Crystal	System	Method	Remark	Result
amorphous indium gallium oxide with an atomic In:Ga ratio of 1:5	Ga atom (bonded to 6 O; to 5 O without the defect; 3.88 Å from the defect) at interstitial H (charge -1; as H on metal; nearest metals Ga at 1.6 Å, In at 2.1 Å, Ga at 3.0 Å, Ga at 3.0 Å and Ga at 3.3 Å)	LAK on r2SCAN geometries	such values missed their lab check; a learned potential made the glass; usually not the lowest form at this charge; the sign means little, as η is near 1	⁷¹Ga quadrupolar coupling constant C_Q -4.3 MHz
amorphous In-Ga oxide (In:Ga = 3:1)	Ga atom (bonded to 5 O; to 4 O without the defect; 3.78 Å from the defect) at an O vacancy holding one H (charge +1; as H on metal; the missing O was bonded to 3 In and 1 Ga; nearest metals In at 2.0 Å, In at 2.4 Å, Ga at 2.5 Å, In at 2.6 Å and In at 2.8 Å)	r2SCAN	such values missed their lab check; a learned potential made the glass; includes a lasting rearrangement of the glass	⁷¹Ga quadrupolar coupling constant C_Q 20.9 MHz; electric-field-gradient (EFG) asymmetry η 0.53
In-Ga-Zn oxide (amorphous, 3:2:1 metal atomic ratio)	Ga atom (bonded to 4 O at 1.82 to 1.89 Å) (the higher in coupling of 2 such), undefected host, quenched structure no. 7	r2SCAN	such values missed their lab check; a learned potential made the glass	⁷¹Ga quadrupolar coupling constant C_Q 18.8 MHz; electric-field-gradient (EFG) asymmetry η 0.55
amorphous In-Ga oxide (In:Ga = 1:2)	Ga atom (bonded to 4 O; 3.46 Å from the defect) at an O vacancy holding two H (charge +2; as one H on metal and a hydroxyl; the missing O was bonded to 3 Ga; nearest metals Ga at 1.8 Å, Ga at 2.3 Å, Ga at 2.7 Å, Ga at 3.0 Å and Ga at 3.0 Å)	LAK on r2SCAN geometries	such values missed their lab check; a learned potential made the glass	⁷¹Ga quadrupolar coupling constant C_Q -17.0 MHz
underdense amorphous InGaZnO4 of density 4.75 g/cm³	Ga atom (bonded to 4 O; 3.18 Å from the defect) at interstitial H (charge +1; as a hydroxyl; nearest metals Ga at 2.4 Å, Zn at 2.6 Å, In at 2.7 Å, Ga at 3.2 Å and Zn at 3.3 Å)	HSE06 on r2SCAN geometries	such values missed their lab check; a learned potential made the glass; includes a lasting rearrangement of the glass; the sign means little, as η is near 1	⁷¹Ga quadrupolar coupling constant C_Q 17.0 MHz
amorphous gallium zinc oxide with an atomic Ga:Zn ratio of 5:1	Ga atom (bonded to 5 O at 1.86 to 2.00 Å), undefected host, quenched structure no. 4	r2SCAN	such values missed their lab check; a learned potential made the glass	⁷¹Ga quadrupolar coupling constant C_Q -14.7 MHz; electric-field-gradient (EFG) asymmetry η 0.27
am-Ga2O3	Ga atom (neighbours O at 1.90, 1.94, 1.96, 1.96 and 1.98 Å; nearest metal Ga at 2.88 Å; 2.7 Å from the defect) at an O vacancy (charge +2; the missing O was bonded to 4 Ga; nearest metals Ga at 2.0 Å, Ga at 2.1 Å, Ga at 2.5 Å, Ga at 2.7 Å and Ga at 3.1 Å)	r2SCAN	such values missed their lab check; a learned potential made the glass	⁷¹Ga quadrupolar coupling constant C_Q 18.1 MHz; electric-field-gradient (EFG) asymmetry η 0.03
amorphous In-Ga-Zn oxide (In:Ga:Zn = 1:2:1)	Ga atom (bonded to 4 O at 1.81 to 1.91 Å), defect-free, quenched sample 6	r2SCAN	such values missed their lab check; a learned potential made the glass	⁷¹Ga quadrupolar coupling constant C_Q 18.3 MHz; electric-field-gradient (EFG) asymmetry η 0.35